First-principles data

Compound & Space group & Theory & DFT-RPBE adsorption energy E$_{ad}$ of molecularly adsorbed CO [eV] \\
\hline
ScNi$_4$Sn(111) surface & F$\bar{4}$3m & RPBE & -1.31 \\
LaNi$_2$As$_2$(112) surface & P4/nmm & RPBE & -1.35 \\